| Compound | Symmetry | Case | Functional | Remark | Conduction-band effective mass [mₑ] |
|---|---|---|---|---|---|
| Zn2HgCaTe4 | I-4 | - | GGA-PBEsol | - | 0.09 |
| RhRb3H6 | Fm-3m | - | TASK | - | 0.63 |
| MgAg2GeS2Se2 | Fmm2 | - | GGA-PBEsol | - | 0.09 |
| Sn2ZrHfO8 | C2 | - | GGA-PBEsol | - | 0.42 |
| CdAgLaAs2 | P3m1 | - | SCAN+rVV10 | - | 0.14 |
| Cd2SrF6 | P-31m | - | vdW-DF-cx | - | 0.54 |
| AgScO2 | P63/mmc | +0.5% biaxial strain in the (0001) plane | vdW-DF-cx | - | 0.57 |
| Ca3SrS4 | Cmmm | - | BEEF-vdW | doubtful | 0.46 |
| Ga5As4P | Imm2 | - | GGA-PBEsol | - | 0.04 |
| Cs2ScInTe4 | C2 | - | r2SCAN+D3(BJ)-ATM | - | 0.64 |
| GaAl2As2Sb | Imm2 | - | BEEF-vdW | - | 0.07 |
| ScZnRbBr6 | P312 | - | r²SCAN | doubtful | 1.41 |